Simulation summary

Crystal; System; Theory; Remark; Result
a-SiO2 slab with 4.1 surface OH per nm²; "reaction O-H* + Hf(NMe2)4 → O-Hf(NMe2)3* + HNMe2 (Hf(NMe2)4 = tetrakis(dimethylamido)hafnium) at a full inhibitor layer of 2,2,6,6-tetramethyl-3,5-heptanedione (enol) (bound by Hthd + OH* → C11H19O2* + H2O; 1.4 per nm²), 1.45 nm² surface unit cell, gas-phase pressure of 10 Pa"; transition-state theory on HSE06-D3(BJ)//r²SCAN+rVV10; "not checked against measurements; from a constrained structure, not a true saddle; one patch of a glass that a learned potential made; the reference layer relaxed to a lower form; the slab has a lower form; with estimated vibrations"; "activation energy for reaction out of the adsorbed state from the Arrhenius equation at 250 °C 1.26 eV; log10 of the rate constant from the adsorbed state in s⁻¹ at 250 °C -2.2; decadic logarithm of the reverse reaction rate constant, k in s⁻¹, at 250 °C 4.8; log10 of the reactive sticking coefficient at 250 °C -13.8"
amorphous InGaZnO4 (cooled at 270 K/ps); In atom (bonded to 6 O at 2.07 to 2.35 Å), defect-free, quenched sample 1; HSE06 on r²SCAN geometries; "such values missed their lab check, which had only other elements; a learned potential made the glass"; ¹¹⁵In C_Q -315 MHz